Within HSE12, SrMgAuGa (space group R3m) (remark: doubtful) is found to have a mean carrier speed at the Fermi energy of 6.287 10⁵ m/s.
Within r2SCANh, zircon-type yttrium orthovanadate is found to have a calculated band gap Eg of 4.20 eV. When it is measured, the band gap is 3.8 eV.
YHOSe (space group P21/m) (-1.5% biaxial strain in the (001) plane) was studied in OFR2, where its calculated direct band gap equals 2.831 eV.
Pb3Si4 (space group R-3m) was studied in PBEsol (remark: without LO-TO splitting), where its ω_max(Γ) equals 432 cm^-1.